Computed values

compound & case & method & remark & result \\
\hline
bare Mo(110) surface & ordered monolayer of the thiol C11H24S (R-SH → RS* + ½ H2, R = undecyl), molecules packed at 3.58 per nm², 1 to a cell & BEEF-vdW on rev-vdW-DF2 geometries & not checked against measurements & monolayer formation energy per molecule from the uncoated substrate and the vapor (negative values favorable) -2.95 eV; bare-surface work function Φ$_0$ 4.79 eV \\
bare Cu(111) surface & ordered monolayer of the phosphonic acid C18H39O3P (R-PO(OH)2 → RPO3H* + ½ H2, R = octadecyl), molecules packed at 3.64 per nm², 1 to a cell & optB88-vdW on rev-vdW-DF2 geometries & not checked against measurements & monolayer formation energy per molecule from the uncoated substrate and the vapor (negative values favorable) -3.49 eV \\
bare W(110) & ordered monolayer of the phosphonic acid C12H24F3O3P (R-PO(OH)2 → RPO3H* + ½ H2, R = 12,12,12-trifluorododecyl), 4.72 molecules per nm², 1 per cell & BEEF-vdW on rev-vdW-DF2 geometries & not checked against measurements & monolayer formation energy per molecule from the uncoated substrate and the vapor (negative values favorable) -3.08 eV; bare-surface work function Φ$_0$ 5.07 eV \\
bare Ru(0001) surface & ordered monolayer of the phosphonic acid C6H7O3P (R-PO(OH)2 → RPO3H* + ½ H2, R = phenyl), molecules packed at 4.54 per nm², 2 to a cell & r2SCAN+rVV10 on rev-vdW-DF2 geometries & not checked against measurements & monolayer formation energy per molecule from the uncoated substrate and the vapor (negative values favorable) -2.78 eV; bare-surface work function Φ$_0$ 5.16 eV \\
bare (0001) surface of α-Al$_2$O$_3$ & ordered monolayer of the sulfonic acid C18H38O3S (R-SO3H → RSO3* + H*, R = octadecyl, H* on a surface anion), molecules packed at 5.11 per nm², 1 to a cell & r2SCAN+rVV10 on rev-vdW-DF2 geometries & not checked against measurements & monolayer formation energy per molecule from the uncoated substrate and the vapor (negative values favorable) -3.91 eV \\
HfO$_2$(001) (monoclinic, clean surface) & ordered monolayer of the carboxylic acid C5H10O2 (R-COOH → RCOO* + H*, R = butyl, H* on a surface anion), molecules packed at 2.53 per nm², 2 to a cell & rev-vdW-DF2 & not checked against measurements; includes a rearrangement of the surface & monolayer formation energy per molecule from the uncoated substrate and the vapor (negative values favorable) -2.89 eV; area-normalized reaction energy with respect to the uncoated substrate and the vapor (negative values favorable) -7.3 eV/nm² \\
bare Au(111) surface & ordered monolayer of the phosphonic acid C12H27O3P (R-PO(OH)2 → RPO3* + H2, R = dodecyl), molecules packed at 4.58 per nm², 1 to a cell & optB88-vdW on rev-vdW-DF2 geometries & not checked against measurements; without the herringbone reconstruction & monolayer formation energy per molecule from the uncoated substrate and the vapor (negative values favorable) -0.16 eV \\
bare Ag(111) surface & ordered monolayer of the thiol C2H6S (R-SH → RS* + ½ H2, R = ethyl), molecules packed at 4.63 per nm², 1 to a cell & optB88-vdW on rev-vdW-DF2 geometries & not checked against measurements; without the metal adatoms that real thiolates bind & monolayer formation energy per molecule from the uncoated substrate and the vapor (negative values favorable) -0.89 eV \\
bare Pt(111) surface & ordered monolayer of the thiol C6H6S (R-SH → RS* + ½ H2, R = phenyl), molecules packed at 5 per nm², 2 to a cell & optB88-vdW on rev-vdW-DF2 geometries & not checked against measurements & monolayer formation energy per molecule from the uncoated substrate and the vapor (negative values favorable) -1.57 eV \\
clean anatase TiO$_2$(101) surface & ordered monolayer of the carboxylic acid C3H6O2 (R-COOH → RCOO* + H*, R = ethyl, H* on a surface anion), molecules packed at 2.58 per nm², 1 to a cell & optB88-vdW on rev-vdW-DF2 geometries & not checked against measurements & monolayer formation energy per molecule from the uncoated substrate and the vapor (negative values favorable) -1.58 eV \\
α-quartz SiO2(0001) with 9.7 geminal silanols per nm² & ordered monolayer of the silanetriol C11H26O4Si (O-H* + R-Si(OH)3 → O-Si(OH)2R* + H2O, R = 11-hydroxyundecyl), 4.87 molecules per nm², 1 per cell & r2SCAN+rVV10 on rev-vdW-DF2 geometries & not checked against measurements; the silanes aren't cross-linked; includes a rearrangement of the surface & monolayer formation energy per molecule from the uncoated substrate and the vapor (negative values favorable) -1.43 eV \\
bare Cu2O(111) & ordered monolayer of the sulfonic acid C10H5F17O3S (R-SO3H → RSO3* + H*, R = 1H,1H,2H,2H-perfluorodecyl, H* on a surface anion), 1.61 molecules per nm², 1 per cell & optB88-vdW on rev-vdW-DF2 geometries & not checked against measurements; a non-stoichiometric surface may be more stable; includes a rearrangement of the surface & monolayer formation energy per molecule from the uncoated substrate and the vapor (negative values favorable) -3.14 eV \\
ZrO$_2$(-111) (monoclinic, clean surface) & ordered monolayer of the thiol C6H6S (R-SH → RS* + H*, R = phenyl, H* on a surface anion), molecules packed at 2.25 per nm², 1 to a cell & r2SCAN+rVV10 on rev-vdW-DF2 geometries & not checked against measurements & monolayer formation energy per molecule from the uncoated substrate and the vapor (negative values favorable) -2.15 eV \\
unfunctionalized TiN(100) & ordered monolayer of the carboxylic acid C11H5F17O2 (R-COOH → RCOO* + ½ H2, R = 1H,1H,2H,2H-perfluorodecyl), molecules packed at 3.2 per nm², 2 to a cell & rev-vdW-DF2 & not checked against measurements & monolayer formation energy per molecule from the uncoated substrate and the vapor (negative values favorable) -2.86 eV; area-normalized reaction energy with respect to the uncoated substrate and the vapor (negative values favorable) -9.2 eV/nm²; bare-surface work function Φ$_0$ 3.18 eV \\
H-terminated Si(100)-(2×1) (one H per dimer atom) & ordered monolayer of the alkene C10H20 (Si-H* + R-CH=CH2 → Si-CH2CH2R*, R = octyl), molecules packed at 3.38 per nm², 2 to a cell & optB88-vdW on rev-vdW-DF2 geometries & not checked against measurements & monolayer formation energy per molecule from the uncoated substrate and the vapor (negative values favorable) -2.32 eV \\
bare Ir(111) & ordered monolayer of the thiol C4H10S (R-SH → RS* + ½ H2, R = butyl), 5.24 molecules per nm², 1 per cell & rev-vdW-DF2 & not checked against measurements; a thicker slab probably binds a little more strongly & monolayer formation energy per molecule from the uncoated substrate and the vapor (negative values favorable) -1.88 eV; area-normalized reaction energy with respect to the uncoated substrate and the vapor (negative values favorable) -9.9 eV/nm² \\